Simulation summary

Q: What does DFT-PBEsol give for the (100) surface of HfTiNb2Ge2 [I4mm] (7.6 Å film)?
A: The density of states within about 0.2 eV of the Fermi energy is 1.189 states/eV per atom.

Task: estimate the vdW-DF3-opt1 result for the (100) surface of Hf6FeNi [I4/mmm] (11.2 Å film).
Answer: density of states within about 0.2 eV of the Fermi energy 1.031 states/eV per atom

Task: estimate the DFT-PBEsol result for Pd2NiF8(100) surface [C2/m, No. 12] (4.5 Å film) (remark: not the ground state).
Answer: density of states within about 0.2 eV of the Fermi energy 0.865 states/eV per atom, spin polarization near the Fermi level -27.76 % and maximum local spin moment 0.612 Bohr magnetons

Task: estimate the hybrid DFT (HSE06) result for the (11-20) surface of Zr2PtPdGa2 [P-6m2] (4.5 Å film).
Answer: density of states within about 0.2 eV of the Fermi energy 0.723 states/eV per atom

Task: estimate the rVV10 result for a two-dimensional (2D) nanosheet of Zr2TiTe6 [C2/m, No. 12] (2 layers).
Answer: density of states within about 0.2 eV of the Fermi energy 0.353 states/eV per atom

Task: estimate the DFT-PBEsol result for the (001) surface of Co4AgSe8 [F-43m] (10.0 Å film).
Answer: density of states within about 0.2 eV of the Fermi energy 0.669 states/eV per atom

Q: What does DFT-PBEsol give for a (110) film of TiV2Mo (about 9 Å thick)?
A: The density of states within about 0.2 eV of the Fermi energy is 1.635 states/eV per atom.

Task: estimate the BLYP result for the (100) surface of Pd6CuAl2 [Fmmm] (8.0 Å film).
Answer: density of states within about 0.2 eV of the Fermi energy 0.305 states/eV per atom

Task: estimate the hybrid DFT (HSE06) result for a sheet of Ni5SnSe2 [I4/mmm] (1 layer).
Answer: density of states within about 0.2 eV of the Fermi energy 0.403 states/eV per atom

Task: estimate the DFT (LDA) result for Hf2WGa2(100) surface [P4/mbm, No. 127] (10.3 Å film).
Answer: density of states within about 0.2 eV of the Fermi energy 0.907 states/eV per atom

Task: estimate the r²SCAN+SOC result for the (110) surface of Ba3Cu2Si4 [C2/m] (7.7 Å film).
Answer: density of states within about 0.2 eV of the Fermi energy 0.532 states/eV per atom

Q: What does DFT-PBEsol give for FeCo6Ga3(010) surface [P2_1/m, No. 11] (4.0 Å film)?
A: The density of states within about 0.2 eV of the Fermi energy is 1.093 states/eV per atom, the spin polarization near the Fermi level is -52.06 % and the maximum local spin moment is 2.747 Bohr magnetons.

Q: What does DFT (LDA) give for a (0001)-cut slab of Li (about 15 Å thick, with Ag for the outermost Li)?
A: The density of states within about 0.2 eV of the Fermi energy is 0.382 states/eV per atom.

Task: estimate the hybrid DFT (HSE06) result for ordered SrMg0.5Zn0.5 [R3m, No. 160].
Answer: density of states within about 0.2 eV of the Fermi energy 0.852 states/eV per atom and Fermi velocity averaged over the Fermi surface 5.096 10⁵ m/s

Q: What does DFT-PBEsol give for Pd4Au [Immm]?
A: The density of states within about 0.2 eV of the Fermi energy is 1.809 states/eV per atom, the polycrystalline shear modulus in the Voigt-Reuss-Hill approximation is 47.37 GPa, the Hill Young's modulus EH is 131.6 GPa, the Poisson's ratio (Voigt–Reuss–Hill average) is 0.389, the speed of sound (longitudinal, polycrystalline) is 4.357 km s⁻¹ and the isotropic aggregate VS is 1.855 km s⁻¹.

Q: What does TASK give for BaFe2Se4 [I4/m, No. 87] (remark: not the ground state; doubtful)?
A: The density of states within about 0.2 eV of the Fermi energy is 0.832 states/eV per atom.

Q: What does DFT (r2SCAN) give for Sc6CN2(100) surface [C2/m, No. 12] (20.6 Å film)?
A: The density of states within about 0.2 eV of the Fermi energy is 0.636 states/eV per atom.

Task: estimate the hybrid DFT (HSE06) result for Cu3BiS4(110) surface [Pmn2_1, No. 31] (9.9 Å film).
Answer: density of states within about 0.2 eV of the Fermi energy 0.471 states/eV per atom

Task: estimate the r²SCAN+D3(BJ) result for MgScCu2 [Fm-3m].
Answer: density of states within about 0.2 eV of the Fermi energy 0.591 states/eV per atom and Fermi velocity averaged over the Fermi surface 5.588 10⁵ m/s

Task: estimate the HISS result for TiTa2Nb2(100) surface [C2/m, No. 12] (13.4 Å film).
Answer: density of states within about 0.2 eV of the Fermi energy 0.862 states/eV per atom

Task: estimate the DFT-PBEsol result for NiAsS(100) surface [Pca2_1, No. 29] (8.4 Å film).
Answer: density of states within about 0.2 eV of the Fermi energy 0.444 states/eV per atom

Q: What does SG4 give for a two-dimensional (2D) nanosheet of HfNb2Se6 [C2/m, No. 12] (2 layers)?
A: The density of states within about 0.2 eV of the Fermi energy is 0.589 states/eV per atom.

Q: What does DFT-PBEsol give for Ru4PdSi5(110) surface [P4/mmm, No. 123] (4.1 Å film) (remark: doubtful)?
A: The density of states within about 0.2 eV of the Fermi energy is 0.558 states/eV per atom.

Q: What does DFT (r2SCAN) give for Zr2Si(10-10) surface [P-62m, No. 189] (19.0 Å film)?
A: The density of states within about 0.2 eV of the Fermi energy is 0.748 states/eV per atom.